Computed values

Compound  Space group  Method  Remark  Formation enthalpy [eV per atom]
Cd3Hg3S2Se4  P3m1  PET-OMat-S (machine-learned potential)  -  -0.4
Ti2B  R-3m  HSE06  -  -0.3
TaAlSi  Fdd2  PET-OMAD-S (machine-learned potential)  -  -0.4
MgLa2YN  P4/mmm  r²SCAN  -  -0.4
V2WSi6  C222  OFR2  doubtful: it includes the strain energy of another functional's geometry  -0.4
TaSn2  I4/mcm  TPSS  -  -0.1
La2PdNiSb2  P-6m2  PET-OMat-S (machine-learned potential)  -  -1.0
K3O4F  I4/mmm  r²SCAN-L  -  -1.3
In8As5Sb3  R3m  optPBE-vdW  doubtful: it includes the strain energy of another functional's geometry  -0.1
Ti3NbCN3  Pmm2  SevenNet-l3i5 (machine-learned potential)  -  -1.4
Cd4SSe2Te  P2/m  SCAN  doubtful: it includes the strain energy of another functional's geometry  -0.5
Ba2CaS3  P-3m1  LDA  doubtful: it includes the strain energy of another functional's geometry  -2.2
Hf2S3Te  P3m1  r²SCAN+rVV10  -  -1.6
Li2SiN2  I4/mmm  AM05  -  -0.4
Li4Ge4As3P  R3m  PET-OMat-S (machine-learned potential)  -  -0.3
CeNiO3  R-3c  HSE06  not the ground state; doubtful: it includes the strain energy of another functional's geometry  -2.2